When oxygen interstitial near the interface between monoclinic HfO2(001) and amorphous SiO2 (5.2 Å into the amorphous SiO2 from interface 2, bonded to 1 O + 2 Si at charge +1, bonded to 2 Si at charge -2) is calculated with DFT (r2SCAN) (remark: one site in one model; shallow levels aren't counted; the defect moves or rebonds away from this site), the preferred charge state with EF at the top of the valence band of monoclinic HfO2 is 0.00 e and the lowest-energy charge state with EF at the CBM of monoclinic HfO2 is -2 e.